DFT results

## Co replacing Si at the (101) twin boundary in NiSi with the MnP structure, most stable site, solute coverage of 1 atom per 1.01 nm²
DFT (r2SCAN) results
shortest Co-Si distance from the solute: 2.32 Å
shortest Co-Ni distance from the solute: 2.34 Å
Co solute charge from Bader analysis: 0.07 e
on-site moment of the Co solute by Hirshfeld population analysis: 1.52 μ_B
Voronoi atomic volume of segregated Co: 13.4 Å³

## Co-for-Mo substitution at the CSL interface of tetragonal MoSi2(110) and TiN(111) (Ti-terminated), most stable solute position, Γ = 1/0.71 atoms/nm², 4:9 interface supercell, twisted by 0.1°, TiN lattice strained 0.9% and 0.6%
DFT (r2SCAN) results
remark: an idealized interface, with no sites tried inside the TiN
shortest Co-Si distance from the solute: 2.26 Å
shortest Co-Ti distance from the solute: 2.58 Å
shortest Co-Mo distance from the solute: 2.94 Å
Co solute charge from Bader analysis: -0.70 e
on-site moment of the Co solute by Hirshfeld population analysis: 0.00 μ_B
Voronoi atomic volume of segregated Co: 12.2 Å³

## Co substituting for Mo at the coincidence interface of tetragonal MoSi2(110) with β-Si3N4(0001), most stable site, one solute atom per 0.53 nm², matched at 3:1 surface cells, rotated by 29.9°, Si3N4 strained by 3.1% and 2.8%
DFT (r2SCAN) results
remark: an idealized interface, with no sites tried inside the Si3N4
shortest Co-Si distance from the solute: 2.38 Å
shortest Co-Mo distance from the solute: 3.02 Å
Co solute charge from Bader analysis: -0.52 e
on-site moment of the Co solute by Hirshfeld population analysis: 0.00 μ_B
Voronoi atomic volume of segregated Co: 12.9 Å³